First-principles data

Cd3HgSeTe3 [R3m] by DFT-PBEsol → formation energy -0.35 eV per atom
SrLaTi2O6 [I-42m] by WC (remark: doubtful: it includes the strain energy of another functional's geometry) → formation energy -3.33 eV per atom
ordered Ca0.5Ba0.5Se [#166] by DFT-PBEsol → formation energy -2.02 eV per atom
ordered Zr2Se0.5S0.5 [#12] by optB88-vdW (remark: doubtful: it includes the strain energy of another functional's geometry) → formation energy -1.04 eV per atom
Zn3MgS2Te2 [#160] by vdW-DF-cx → formation energy -0.67 eV per atom
La2FeSn [R3m] by PET-OMat-S (machine-learned potential) (remark: not the ground state) → formation energy -0.18 eV per atom
Zn2CdO3 [Immm] by DFT-HSE06 (remark: doubtful: it includes the strain energy of another functional's geometry) → formation energy -0.72 eV per atom
InCuSTe [#24] by PET-MAD-S 1.6 (machine-learned potential) → formation energy -0.48 eV per atom
Ir3NiLa4 [#6] by DFT-r2SCAN → formation energy -0.55 eV per atom
Al3Ga4Ba [#123] by AM05 → formation energy -0.21 eV per atom
Sc2C [R-3m] by PET-OMAD-S (machine-learned potential) → formation energy -0.49 eV per atom
BiIrSe [#198] by r2SCAN+D3(BJ) → formation energy -0.34 eV per atom
TaV2ZrN4 [#10] by DFT-r2SCAN → formation energy -1.34 eV per atom
Ni5Nb [#216] by DFT-HSE06 → formation energy -0.06 eV per atom
Ni3Cd2Si [#166] by DFT (LDA) → formation energy -0.28 eV per atom
Ga2ZnSiN4 [#25] by PET-OMAD-S (machine-learned potential) → formation energy -0.68 eV per atom
TiZr2HfN2 [#6] by MS1 (remark: doubtful: it includes the strain energy of another functional's geometry) → formation energy -1.26 eV per atom
In2B2P3As [#160] by DFT-r2SCAN → formation energy 0.09 eV per atom
ZnRh2Ru [#119] by SevenNet-0 (machine-learned potential) → formation energy -0.04 eV per atom
CaHP [Pnma] by DFT-PBEsol → formation energy -0.76 eV per atom
Pt2MoTa [#65] by DFT-PBEsol → formation energy -0.50 eV per atom
Zn2Hg2CdO5 [#160] by DFT (LDA) (remark: doubtful: it includes the strain energy of another functional's geometry) → formation energy -0.99 eV per atom
RuWNb2C4 [#156] by DFT-HSE06 (remark: doubtful: it includes the strain energy of another functional's geometry) → formation energy -0.01 eV per atom
ZrScN [#156] by r2SCAN-L → formation energy -1.31 eV per atom
AlHg2AgS4 [#121] by DFT-PBEsol → formation energy -0.48 eV per atom
ordered Mg0.75Hg0.25Te [#215] by SCAN+rVV10 → formation energy -0.75 eV per atom
Mn2SiMoC4 [#156] by LAK (remark: doubtful: it includes the strain energy of another functional's geometry) → formation energy 0.31 eV per atom
strontium indium oxide (SrIn2O4) [#4] by DFT (LDA) (remark: doubtful: it includes the strain energy of another functional's geometry) → formation energy -2.17 eV per atom
NbV2MoB4 [Amm2] by DFT-r2SCAN → formation energy -0.78 eV per atom
CsAg2Cl2I [P21/m] by PET-MAD-S 1.6 (machine-learned potential) → formation energy -1.13 eV per atom
ordered PbS0.6Te0.4 [#12] by optB88-vdW → formation energy -0.60 eV per atom
BiLiSSe [#160] by DFT-PBEsol → formation energy -0.76 eV per atom